formula & system & method & remark & result \\
\hline
hydroxylated monoclinic HfO2(-111), with 2.3 terminal OH and 2.3 bridging OH per nm² & reaction O-H* + O-AlMe(OiPr)* → (O)2Al(OiPr)* + CH4 (later ligand exchange; following O-H* + AlMe2(OiPr) → O-AlMe(OiPr)* + CH4; the grafted Al is bonded to one O and one OH of the surface), 1.31 nm² cell & HSE06-D3(BJ)//r2SCAN+rVV10 & r2SCAN+rVV10 missed its lab check on barriers & activation barrier 1.78 eV; activation energy of the reverse reaction starting from the adsorbed products 1.07 eV \\
α-quartz SiO2(10-10) with a vicinal silanol density of 7.6 nm⁻² & etch step (*O)3SiF + HF(g) + HF(g) → (*O)2SiF2 + *OH + HF(g) (HF breaking the Si-O back bond, with a second HF as the proton's relay), A_cell = 1.31 nm² & HSE06-D3(BJ)//r2SCAN+rVV10 & r2SCAN+rVV10 missed its lab check on barriers; a lower path may exist; the reference surface relaxed to a lower form & ΔE‡ relative to the adsorbed reactants 2.39 eV; barrier height relative to the separated reactants 1.16 eV; reverse barrier height measured from the adsorbed product state 1.20 eV \\
C(100)-(2×1) diamond surface bearing two H per surface dimer, one on each atom & etch step (*C)2(*CH)CH + CF3(g) → (*C)2(*CH)C• + CHF3(g) (CF3• taking H), A_cell = 1.01 nm² & rev-vdW-DF2//r2SCAN+rVV10 & r2SCAN+rVV10 missed its lab check on barriers; semilocal DFT tends to lower or remove radicals' barriers & ΔE‡ relative to the adsorbed reactants 0.17 eV; barrier height relative to the separated reactants 0.00 eV; reverse barrier height measured from the adsorbed product state 0.34 eV; effective activation energy Ea,eff (largest rise from any state to any subsequent state, desorption included) 0.29 eV \\
amorphous TiSi2O6 & reaction Ti-O + NH3 → Ti-NH2 + H-O of one molecule with one Ti-O bond, at the bond with the lowest transition state found & rev-vdW-DF2 on r2SCAN+rVV10 geometries & barely checked against measurements; a learned potential made the glass; probably about 0.2 eV too low, to judge by coupled cluster on molecules; the search is unsure in glasses with a metal; a higher saddle may lie on the way & E_act with respect to the molecule's most favorable state next to the bond 0.96 eV \\
non-crystalline TiO2 & reaction Ti-O + CH3OH → Ti-OCH3 + H-O of one molecule with one Ti-O bond, one representative bond, d(Ti–O) = 1.96 Å, forming ∠Ti–O–Ti = 99° and 102°, attacked Ti bound to 6 O, leaving O to 3 Ti & rev-vdW-DF2 on r2SCAN+rVV10 geometries & barely checked against measurements; a learned potential made the glass; other bonds change too; probably about 0.2 eV too low, to judge by coupled cluster on molecules; the search is unsure in glasses with a metal; includes the molecule's move from another atom, where it may react more easily; the attacked bond doesn't fully break & E_act with respect to the molecule's most favorable state next to the bond 3.72 eV \\
Ge(100)-(2×1):SH,H with one SH and one H per dimer and the SH groups aligned along one side of the row & reaction S-H* + WF6 → S-WF5* + HF (first ligand exchange), in-plane supercell area 1.28 nm² & HSE06-D3(BJ)//r2SCAN+rVV10 & r2SCAN+rVV10 missed its lab check on barriers & forward reaction barrier from the adsorbed state 1.03 eV; transition state energy with respect to the isolated reactants 0.63 eV; activation energy of the reverse reaction starting from the adsorbed products 0.54 eV; Ea,overall incl. desorption (largest energy increase from any state to a later one) 1.03 eV \\
otherwise H-covered 3C-SiC(001)-2×1 & reaction SiH2Cl2(g) → SiH2Cl* + Cl* (dissociative adsorption) at the two atoms of one dimer (bare Si and bare Si), 1.52 nm² cell & r2SCAN+rVV10 & this method missed its lab check on barriers; no saddle was found; the barrier from the intact adsorbed state is unknown & E_act, measured from the start of the reaction coordinate 0.00 eV \\
Cl-covered Ge(001)-2×1 & reaction BH3(g) + Cl* → BH2* + HCl(g) (exchange with a surface group; the two bonds swap partners) at a surface Sn atom next to Ge, in-plane supercell area 2.56 nm² & RPBE//r2SCAN+rVV10 & not checked against measurements; the saddle covers only part of the step & forward reaction barrier from the adsorbed state 0.65 eV; transition state energy with respect to the isolated reactants 0.94 eV; Ea,overall incl. desorption (largest energy increase from any state to a later one) 0.94 eV \\
α-AlF3(01-12) at its fivefold site & ligand transfer F* + AlH(CH3)2 → H* + AlF(CH3)2, which hands H to a top Al atom (originally bonded to 5 F), 1.92 nm² cell & r2SCAN+rVV10 & this method missed its lab check on barriers; a lower path may exist; the saddle may be that of another motion & intrinsic barrier from the adsorbed state 2.15 eV; TS energy relative to separated reactants -0.40 eV; Ea,rev (from the adsorbed products) 1.70 eV; Ea,overall (largest rise from any state to a later one, incl. desorption) 2.97 eV \\
Si0.5Ge0.5(100)-(2×1), with one H on each dimer atom & etch step (*Ge)2(*SiH)Ge• + COF2(g) → (*Ge)2(*SiH)GeF + COF(g) (the dangling bond taking F from COF2), 1.22 nm² cell & r2SCAN+rVV10 & this method missed its lab check on barriers; one random arrangement of the alloy; semilocal DFT tends to lower or remove radicals' barriers & ΔE‡ relative to the adsorbed reactants 1.19 eV; barrier height relative to the separated reactants 0.96 eV; reverse barrier height measured from the adsorbed product state 0.82 eV; effective activation energy Ea,eff (largest rise from any state to any subsequent state, desorption included) 1.19 eV \\
H/InN(0001), with the reaction site excluded from the H coverage & reaction C2H5* → H* + C2H4(g) (β-hydride elimination; the group's β H atom goes to the In atom that bore the alkyl) at two neighbouring top atoms (In-C2H5 and In-H), 0.75 ML H coverage, 1.30 nm² surface cell & HSE06-D3(BJ)//r2SCAN+rVV10 & not checked against measurements & Ea, largest rise from a local minimum to a saddle point 1.18 eV; reverse barrier from an intermediate 1.10 eV; Ea,overall incl. desorption (largest energy increase from any state to a later one) 1.65 eV \\
(111)-oriented bixbyite In2O3 with a clean surface & ligand transfer O* + TaF5 → O-TaF4* + F*, which hands F to a top In atom (originally bonded to 5 O), 1.78 nm² slab cell & RPBE//r2SCAN+rVV10 & not checked against measurements; a higher saddle may lie on the way; the barrier may be largely the molecule's release from another site; the ligand ends on another atom & intrinsic barrier from the adsorbed state 0.63 eV; TS energy relative to separated reactants -0.51 eV; energy barrier for the back reaction -0.16 eV; overall activation barrier (maximum energy increase from any state to a subsequent one) 0.78 eV \\
adsorbate-free GaN(10-10) with one Al incorporated in the top layer at the closest like site not bonded to the reaction center & reaction Ga(CH3)3(g) → Ga(CH3)2* + CH3* (dissociative adsorption; Ga(CH3)2 goes to the N atom and CH3 to the Ga atom) at two bonded surface atoms (bare Ga and bare N), in-plane supercell area 1.32 nm² & r2SCAN+rVV10 & this method missed its lab check on barriers; no saddle was found; the barrier from the intact adsorbed state is unknown & E_act, measured from the start of the reaction coordinate 0.00 eV \\
NH2/NH-terminated β-Si3N4(0001) (6.0 and 6.0 nm⁻², respectively) & reaction Si-N-H* + AlCl3 → Si-N-AlCl2* + HCl (next cycle's ligand exchange; following N-H* + SiCl4 → N-SiCl3* + HCl and then N-SiCl3* + NH3 → N-SiCl2(NH2)* + HCl and then N-SiCl2(NH2)* + NH3 → N-SiCl(NH2)2* + HCl and then N-SiCl(NH2)2* + NH3 → N-Si(NH2)3* + HCl; the grafted Si is bonded to one NH of the surface), A_cell = 1.50 nm² & r2SCAN+rVV10 & this method missed its lab check on barriers & barrier height ΔE‡ referenced to the adsorbed reactant state 0.82 eV; ETS relative to the separated reactants -1.66 eV; Ea,rev (from adsorbed products) 0.07 eV; overall ΔE‡ including the desorption step (greatest rise from any state to any that follows it) 1.17 eV \\
hydroxyl-covered (0001) face of hexagonal La2O3 with an areal density of 10.0 OH nm⁻² & reaction OH* + tBuOH → OtBu* + H2O (surface group's replacement), in-plane supercell area 1.20 nm² & HSE06-D3(BJ)//r2SCAN+rVV10 & not checked against measurements; no saddle was found; the barrier may be largely the molecule's release from another site; the product isn't quite the equation's & forward reaction barrier from the adsorbed state 1.11 eV \\
LaF3(0001) facet & ligand transfer F* + BCl3 → Cl* + BFCl2, which hands Cl to a top La atom (originally bonded to 9 F; already with 1 Cl in place of as many F), 1.33 nm² slab cell & rev-vdW-DF2//r2SCAN+rVV10 & r2SCAN+rVV10 missed its lab check on barriers; a lower path may exist; other bonds change too & intrinsic barrier from the adsorbed state 0.56 eV; TS energy relative to separated reactants -0.47 eV; Ea,rev (from the adsorbed products) 0.46 eV \\